First-principles data

Calculations on H interstitial in amorphous InGaZnO4 (cooling rate 3 K/ps) (q = -1, d(H–Ga) = 1.80 Å, d(H–In) = 1.94 Å, d_min(H···O) = 2.44 Å) with DFT (r2SCAN) (remark: a learned potential made the glass; this method's wavenumbers just missed their lab check) yield a wavenumber of the stiffest harmonic H mode of 1258 cm-1 and a net charge on H by Bader partitioning of -0.47 e.
Calculations on gaseous [ZnH(vinyl)]2 with PBE0-D3(BJ) yield a distance between the two central atoms of 2.698 Å.